{"compound": "rhombohedral Sc₄Hf₃TaN₈", "space_group": "R3̄m, #166", "system": "Zr substituting for Hf (Zr_Hf), 1/6 substitution", "method": "PBEsol", "density of states within about 0.4 eV of the Fermi level [states/eV per atom]": 0.257}
{"compound": "rhombohedral NbWS₄", "space_group": "R3m, #160", "system": "neutral W-on-Nb antisite defect (W_Nb) (site 2 of 2), 36 atoms/cell", "method": "r²SCAN", "density of states within about 0.4 eV of the Fermi level [states/eV per atom]": 0.324}
{"compound": "rhombohedral Ti₄NbMo₃C₄", "space_group": "R3m, #160", "system": "neutral Nb-on-Mo antisite defect (Nb_Mo), 24 atoms/cell", "method": "HISS", "density of states within about 0.4 eV of the Fermi level [states/eV per atom]": 0.541}
{"compound": "monoclinic TiAu₄", "space_group": "C2/m, #12", "system": "Sb substituting for Au (Sb_Au), 1/24 substitution", "method": "PBEsol", "density of states within about 0.4 eV of the Fermi level [states/eV per atom]": 0.674}
{"compound": "cubic ScNi₂", "space_group": "Fd3̄m, #227", "method": "HSE06", "density of states within about 0.4 eV of the Fermi level [states/eV per atom]": 0.516}
{"compound": "tetragonal WPt₆Cu", "space_group": "P4/mmm, #123", "method": "PBEsol", "density of states within about 0.4 eV of the Fermi level [states/eV per atom]": 0.715}
{"compound": "monoclinic Ta₂NbW₃", "space_group": "C2/m, #12", "system": "Hf substituting for Ta (Hf_Ta) (site 2 of 3), 1/12 substitution", "method": "r2SCAN+SOC", "density of states within about 0.4 eV of the Fermi level [states/eV per atom]": 0.775}
{"compound": "triclinic Pb₂Sn₃HgTe₆", "space_group": "P1̄, #2", "system": "neutral Sn vacancy (V_Sn) (site 1 of 2), 36 atoms/cell", "method": "MS-PBEl", "density of states within about 0.4 eV of the Fermi level [states/eV per atom]": 0.353}
{"compound": "rhombohedral In₅Bi", "space_group": "R32, #155", "method": "LDA", "density of states within about 0.4 eV of the Fermi level [states/eV per atom]": 0.472}
{"compound": "MgPt2Zn2Ga2", "space_group": "R-3m", "system": "Al substituting for Pt, 1 in 8", "method": "optB88-vdW", "density of states within about 0.4 eV of the Fermi level [states/eV per atom]": 0.287}
{"compound": "tetragonal Nb₃Si₂", "space_group": "P4/mbm, #127", "system": "Cd substituting for Si (Cd_Si), 1/12 substitution", "method": "HSE03", "density of states within about 0.4 eV of the Fermi level [states/eV per atom]": 0.442}
{"compound": "tetragonal La₄Pt", "space_group": "I4/m, #87", "method": "HSE06", "density of states within about 0.4 eV of the Fermi level [states/eV per atom]": 1.057}
{"compound": "IrRhCo2Al4", "space_group": "P4/mmm", "method": "vdW-DF-cx", "density of states within about 0.4 eV of the Fermi level [states/eV per atom]": 0.380, "spin polarisation near the Fermi level [%]": 5.18, "largest spin moment on one atom [μB]": 0.221}
{"compound": "monoclinic Rh₃Cu", "space_group": "C2/m, #12", "method": "r2SCAN+D3(BJ)-ATM", "density of states within about 0.4 eV of the Fermi level [states/eV per atom]": 1.379}
{"compound": "MgCuO2", "space_group": "Cmme", "method": "BEEF-vdW", "density of states within about 0.4 eV of the Fermi level [states/eV per atom]": 0.280}
{"compound": "tetragonal Ti₆C₂O", "space_group": "P4₂/mnm, #136", "method": "OFR2", "density of states within about 0.4 eV of the Fermi level [states/eV per atom]": 0.556}
{"compound": "tetragonal Ti₃InAl₂", "space_group": "P4/mmm, #123", "system": "vanadium substituting for Ti (next to 8 Al and 4 Ti), 1/12 substitution", "method": "optB88-vdW", "density of states within about 0.4 eV of the Fermi level [states/eV per atom]": 0.845}
{"compound": "rhombohedral Ag₄Cu₃", "space_group": "R3m, #160", "system": "neutral Ag self-interstitial (Agᵢ), 28 atoms/cell", "method": "r²SCAN", "density of states within about 0.4 eV of the Fermi level [states/eV per atom]": 0.269}
{"compound": "tetragonal Ti₄Co", "space_group": "I4/m, #87", "system": "Ir substituting for Co (Ir_Co), 1/5 substitution", "method": "AM05", "density of states within about 0.4 eV of the Fermi level [states/eV per atom]": 1.348}
{"compound": "La3Pt9ZnB2", "space_group": "P-3m1", "method": "r²SCAN", "density of states within about 0.4 eV of the Fermi level [states/eV per atom]": 0.219}
{"compound": "monoclinic ordered W₀.₂₅Mo₀.₇₅S₀.₅Te₁.₅", "space_group": "Pm, #6", "system": "Nb substituting for Mo (Nb_Mo) (site 3 of 3), 1/6 substitution", "method": "optB88-vdW", "density of states within about 0.4 eV of the Fermi level [states/eV per atom]": 0.331}
{"compound": "monoclinic Y₂PtZn₅", "space_group": "P2₁/m, #11", "system": "neutral Zn vacancy (V_Zn) (7-fold site), 32 atoms/cell", "method": "PBEsol", "density of states within about 0.4 eV of the Fermi level [states/eV per atom]": 0.515}
{"compound": "tetragonal ordered PtCoSi₀.₅Ge₀.₅", "space_group": "P4mm, #99", "system": "Al substituting for Si (Al_Si), 1/4 substitution", "method": "rev-vdW-DF2", "density of states within about 0.4 eV of the Fermi level [states/eV per atom]": 0.940, "spin polarisation near the Fermi level [%]": -37.53, "net spin moment of the cell [μB]": 4.484, "largest spin moment on one atom [μB]": 0.901}
{"compound": "rhombohedral ordered HfGa₀.₅Al₁.₅", "space_group": "R3̄m, #166", "method": "HSE06", "density of states within about 0.4 eV of the Fermi level [states/eV per atom]": 0.254}
{"compound": "SrRh2O6", "space_group": "P-31m", "system": "Ni substituting for Rh, 1 in 6", "method": "PBEsol+SOC", "density of states within about 0.4 eV of the Fermi level [states/eV per atom]": 0.681, "net spin moment of the cell [μB]": 3.151, "largest spin moment on one atom [μB]": 0.473, "largest orbital moment on one atom, in size [μB]": 0.013}
{"compound": "orthorhombic GeS", "space_group": "Amm2, #38", "system": "neutral H interstitial defect (Hᵢ), 24 atoms/cell", "method": "LDA", "density of states within about 0.4 eV of the Fermi level [states/eV per atom]": 0.159}
{"compound": "orthorhombic InSb", "space_group": "Cmcm, #63", "method": "r²SCAN", "density of states within about 0.4 eV of the Fermi level [states/eV per atom]": 0.376}
{"compound": "tetragonal HfNi₄Al₃", "space_group": "P4/mmm, #123", "method": "HSE06", "density of states within about 0.4 eV of the Fermi level [states/eV per atom]": 0.366}
{"compound": "tetragonal Fe₆Co₂Pd₃Ni", "space_group": "P4mm, #99", "system": "Cr substituting for Fe (Cr_Fe) (site 3 of 6), Cr doping level: 16.7%", "method": "OFR2", "density of states within about 0.4 eV of the Fermi level [states/eV per atom]": 0.843, "spin polarisation near the Fermi level [%]": -37.74, "net spin moment of the cell [μB]": 18.47, "largest spin moment on one atom [μB]": 2.924}
{"compound": "orthorhombic Ge₃C", "space_group": "Imm2, #44", "method": "r²SCAN", "density of states within about 0.4 eV of the Fermi level [states/eV per atom]": 0.085, "energy of mixing from Ge and C in the P63/mmc structure [meV/atom]": 397.7}
{"compound": "rhombohedral Y₂PTe", "space_group": "R3m, #160", "system": "Zr substituting for Y (Zr_Y) (3-fold site), 1/14 substitution", "method": "vdW-DF3-opt1", "density of states within about 0.4 eV of the Fermi level [states/eV per atom]": 0.426}
{"compound": "monoclinic ordered WVS₃.₅Se₀.₅", "space_group": "Cm, #8", "method": "HSE06+D3(BJ)", "density of states within about 0.4 eV of the Fermi level [states/eV per atom]": 0.075, "spin polarisation near the Fermi level [%]": 11.93, "largest spin moment on one atom [μB]": 1.097}